First-principles data

rev-vdW-DF2 run on B2H6(ads) on clean Ru(0001), coverage 0.99 per nm², reacted: split into B2H5 (on Ru) and H (on Ru), 2 B-H bonds opened finished: shortest B-Ru bond length between adsorbate and surface = 2.16 Å
r2SCAN+rVV10 run on BMe3 adsorbed on bare RuAl(110), coverage 1.00 per nm², intact finished: shortest B-Ru bond length between adsorbate and surface = 2.58 Å, shortest C-Ru bond length between adsorbate and surface = 2.39 Å, shortest H-Ru bond length between adsorbate and surface = 1.85 Å, largest B-C bond length change upon adsorption = 0.079 Å, largest C-H bond length change upon adsorption = 0.079 Å